First-principles data

Within r2SCAN+rVV10, Te₂Se (space group P6₃mc) is found to have a bulk modulus of 28 GPa. LaAgZnAs₂ (space group P2/m) was studied in r2SCAN+rVV10, where its net moment equals 0.00 μB/atom. The (201) surface of Y2InGa2 (space group P4/mbm) was studied in r²SCAN, where its surface energy equals 1.12 J/m2. La₂RuAu (space group Amm2) was studied in r²SCAN, where its density equals 9.30 g/cm³, its energy above competing phases equals 3 meV/atom, its cohesive energy equals 4.97 eV/atom and its states at Fermi level equals 0.49 per eV per atom. Zr₈C₃N₂ (space group R3̄m) was studied in r²SCAN, where its volume equals 15.5 Å³/atom. Within r²SCAN, Ag₅InSn (space group P2₁/m) is found to have a net moment of 0.00 μB/atom. Within r2SCAN+rVV10, a (110)-oriented surface of AlN (aluminum nitride) (space group F4̄3m) is found to have a surface energy of 2.72 J/m2. The (201) surface of Sc8RuAg2 (space group C2/m) was studied in r²SCAN, where its surface energy equals 1.38 J/m2. Within r²SCAN, CuAl2S4 (space group Fd-3m) is found to have a volume of 17.3 Å³/atom. In experiments on MoC (P-6m2), the density is 8.7 g/cm³ (γ, hexagonal). WC-type molybdenum monocarbide was studied in r²SCAN, where its density equals 8.67 g/cm³, its energy above competing phases equals -59 meV/atom, its cohesive energy equals 6.78 eV/atom and its states at Fermi level equals 0.19 per eV per atom. Within phonons at Γ and the response to a field (r2SCAN), Cu₂CdSiSe₃S (space group Cm) is found to have a static permittivity, as AMSET was given it of 10.7 and a polar phonon's effective energy of 24 meV. Ti₄BN₂ (space group Cmcm) was studied in r²SCAN, where its density equals 4.94 g/cm³, its energy above competing phases equals 51 meV/atom, its cohesive energy equals 6.34 eV/atom and its states at Fermi level equals 0.36 per eV per atom. Within r²SCAN, SrWN₃ (space group P1) is found to have a lattice thermal conductivity along a at 300 K by the Boltzmann equation in r2SCAN of 9.42 W/(m K), a lattice thermal conductivity along b at 300 K by the Boltzmann equation in r2SCAN of 5.27 W/(m K), a lattice thermal conductivity along c at 300 K by the Boltzmann equation in r2SCAN of 5.15 W/(m K), a free path beyond which half of the heat is carried at 300 K by the Boltzmann equation in r2SCAN of 33.2 nm, a mean lattice thermal conductivity with one isotope of each element at 300 K by the Boltzmann equation in r2SCAN of 6.97 W/(m K) and a share of the heat-carrying phonons' scattering that is by four-phonon collisions at 300 K by the Boltzmann equation in r2SCAN of 7.7 %. Within r2SCAN+rVV10, a (110)-oriented surface of SrCaTi₂O₆ (space group Cmcm) is found to have a surface energy of 1.44 J/m2. Mg₃Nb₂O₈ (space group Cmce) was studied in HSE, where its calculated band gap equals 6.10 eV. calcium-ferrite-type CaGa₂O₄ (space group Pnma) was studied in G₀W₀@r2SCAN, where its calculated least direct gap by G0W0, before the exciton equals 5.93 eV.